Simulation summary

CeScSi (space group I4/mmm, #139), (001) in-plane biaxial strain of -2%; GGA-PBEsol; net magnetic moment: 0.30 μB/atom
BaAu2P4 (space group I4/mmm, #139); vdW-DF-cx; density of states within about 0.2 eV of the Fermi level: 0.380 states/eV per atom
elemental tin (space group P-62m, #189); HSE; computed band gap: 0.00 eV; vs measured: Sn (α, Fd-3m): band gap = 0.0 eV (0 K)
NaGaPH (space group P3m1); LDA; hole mass (harmonic mean over directions): 0.294 m_e
ordered Mg0.4Zn0.6Te (space group I4/mmm, #139); r²SCAN; density of states within about 0.2 eV of the Fermi level: 0.306 states/eV per atom
In4GaAl3Sb8 (space group P-4m2, #115); BLYP; formation energy: -0.28 eV/atom
palladium monosilicide (space group P4/nmm, #129); PET-OMAD-S (machine-learned potential); lowest optical phonon at the zone centre (negative if imaginary): 120.4 cm⁻¹
ScAl5N6 (space group P31m, #157); GGA-PBEsol; shear modulus (Hill average): 95.79 GPa; Young's modulus (Hill average): 245.9 GPa; elastic constant C11: 331.7 GPa; elastic constant C12: 145.1 GPa; elastic constant C13: 121.5 GPa